Task: estimate the HSE06 + transition-state theory with r2SCAN prefactors result for an O vacancy in amorphous In-Ga oxide (In:Ga = 2:1) (180-atom sample no. 7) (remark: a learned potential made the glass; not checked against measurements; corrected for the glass's own relaxation).
Answer: lg(D_0 / cm² s⁻¹), charge state +2, Arrhenius fit over 100–400 °C -0.6

Task: estimate the HISS + transition-state theory with r2SCAN prefactors result for interstitial hydrogen in amorphous indium gallium zinc oxide (In:Ga:Zn = 5:1:3) (number of atoms: 168, sample index: 5) (remark: a learned potential made the glass; the activation energy is too high, to judge by measurements).
Answer: lg(D_0 / cm² s⁻¹), charge state +1, Arrhenius fit over 100–400 °C 0.2

Task: estimate the HISS + transition-state theory with r2SCAN prefactors result for missing oxygen atom in the amorphous InGaZnO₄ network (number of atoms: 168, sample index: 1) (remark: a learned potential made the glass; not checked against measurements).
Answer: lg(D_0 / cm² s⁻¹), charge state +2, Arrhenius fit over 100–400 °C -0.9

Task: estimate the HSE06 (relaxed in HSE06) + transition-state theory with r2SCAN prefactors result for V_O in amorphous In-Zn-O (In:Zn = 1:3 at. ratio) (number of atoms: 153, sample index: 2) (remark: a learned potential made the glass; not checked against measurements).
Answer: lg(D_0 / cm² s⁻¹), charge state +2, Arrhenius fit over 100–400 °C -0.7

Task: estimate the DD-PBE0 + transition-state theory with r2SCAN prefactors result for H interstitial in amorphous In-Zn-O (In:Zn = 2:1) (number of atoms: 168, sample index: 3) (remark: a learned potential made the glass; the activation energy is too high, to judge by measurements).
Answer: lg(D_0 / cm² s⁻¹), charge state +1, Arrhenius fit over 100–400 °C -1.7